We ran r2SCAN+SOC on the (101) face of TiNb2Ga4 intermetallic (I4/mmm) (film thickness 12.6 Å) (remark: doubtful: it includes the strain energy of another functional's geometry) and found that its E_surf is 1.64 J/m^2.
When the (010) surface of Ba2CoN2 (C2/m) (11.2 Å film) is calculated with MACE-MPA-0 (machine-learned potential), the E_surf is 0.31 J/m^2.
We ran PET-OMat-S (machine-learned potential) on the (10-10) face of SrAu4CuGa2 intermetallic (R-3m) (film thickness 3.8 Å) and found that its E_surf is 0.71 J/m^2.
We ran MACE-MPA-0 (machine-learned potential) on the (11-20) face of InGaP2 (indium gallium phosphide) (R-3m) (film thickness 8.0 Å) and found that its E_surf is 0.55 J/m^2.